Computed values

r²SCAN gives a neutral bismuth vacancy in Ga₂BiSe₄ (space group P4/nnc) (28-atom cell) a net spin magnetization integrated over the cell of 1.003 Bohr magnetons and a maximum site-projected spin moment of 0.117 Bohr magnetons.
r²SCAN predicts that a neutral potassium vacancy (9-fold site) in K₄CdP₂ (space group R3̄m) (28-atom cell) has a net spin magnetization integrated over the cell of 1 Bohr magnetons and a maximum site-projected spin moment of 0.087 Bohr magnetons.
PBEsol+D3 gives a neutral Al vacancy (site 1 of 2) in GaAl4P5 (space group Imm2) (30-atom cell) (remark: doubtful: the moment doesn't fit the electron count, so bands are partly filled on this k-mesh) a net spin magnetization integrated over the cell of 1.222 Bohr magnetons and a maximum site-projected spin moment of 0.283 Bohr magnetons.
PBE+D3 predicts that a neutral phosphorus vacancy in Ga₄As₃P (space group P4̄3m) (32-atom cell) (remark: doubtful) has a net spin magnetization integrated over the cell of 0.327 Bohr magnetons and a maximum site-projected spin moment of 0.019 Bohr magnetons.
r²SCAN gives nitrogen on the oxygen site (next to 2 Ge and 1 Si) in GeSiO₄ (space group Cmmm) (1 in 16) a net spin magnetization integrated over the cell of 1 Bohr magnetons and a maximum site-projected spin moment of 0.612 Bohr magnetons.
GGA-PBEsol predicts that a neutral zinc vacancy (site 1 of 4) in MgZn₄O₅ (space group Cm) (30-atom cell) has a net spin magnetization integrated over the cell of 1.959 Bohr magnetons and a maximum site-projected spin moment of 0.228 Bohr magnetons.
LDA gives copper on the nickel site in Ni₂SbPS₆ (space group P31m) (25% Cu) (remark: doubtful) a net spin magnetization integrated over the cell of 0.000 Bohr magnetons and a maximum site-projected spin moment of 0.000 Bohr magnetons.
PBE+D4 predicts that neutral hydrogen in an interstitial position in ε-InSe (under -2% of biaxial strain in the (0001) plane, 32-atom cell) (remark: doubtful: the moment doesn't fit the electron count, so bands are partly filled on this k-mesh) has a net spin magnetization integrated over the cell of 0.556 Bohr magnetons and a maximum site-projected spin moment of 0.138 Bohr magnetons.
PBE+D3(BJ) predicts that a neutral sodium vacancy (11-fold site) in Na₆PBi (space group P6̄m2) (24-atom cell) (remark: doubtful) has a net spin magnetization integrated over the cell of 0.259 Bohr magnetons and a maximum site-projected spin moment of 0.038 Bohr magnetons.
PBE+D3 gives neutral antisite indium on the phosphorus sublattice in Al₃InP₄ (space group P4̄3m) (32-atom cell) (remark: doubtful: the moment doesn't fit the electron count, so bands are partly filled on this k-mesh) a net spin magnetization integrated over the cell of 1.466 Bohr magnetons and a maximum site-projected spin moment of 0.502 Bohr magnetons.
GGA-PBEsol predicts that vanadium on the tungsten site in WS₃ (space group Pm3̄m) (1 in 8) (remark: doubtful) has a net spin magnetization integrated over the cell of 0.996 Bohr magnetons.
PBEsol+D3(BJ) gives phosphorus on the oxygen site in alpha-LiAlO₂ (under -0.75% of biaxial strain in the (0001) plane ({111} on the underlying cubic axes), 1 in 14) a net spin magnetization integrated over the cell of 1 Bohr magnetons and a maximum site-projected spin moment of 0.509 Bohr magnetons.
WC predicts that tin on the phosphorus site in beta-Li₃PO₄ (space group Pmn2₁) (1 in 4) has a net spin magnetization integrated over the cell of 1 Bohr magnetons and a maximum site-projected spin moment of 0.151 Bohr magnetons.
r²SCAN predicts that chlorine on the oxygen site (2-fold site) in tetragonal perovskite PbTiO₃ (1 in 18) has a net spin magnetization integrated over the cell of 1 Bohr magnetons and a maximum site-projected spin moment of 0.284 Bohr magnetons.
GGA-PBE gives bismuth on the tellurium site (next to 1 Cd and 3 Hg) in CdHg₂Te₃ (space group P3m1) (1 in 12) (remark: doubtful) a net spin magnetization integrated over the cell of 0.380 Bohr magnetons and a maximum site-projected spin moment of 0.139 Bohr magnetons.
r²SCAN gives phosphorus on the sulfur site (site 2 of 5) in MgZn₄S₅ (space group R3m) (6.67% P) a net spin magnetization integrated over the cell of 1 Bohr magnetons and a maximum site-projected spin moment of 0.324 Bohr magnetons.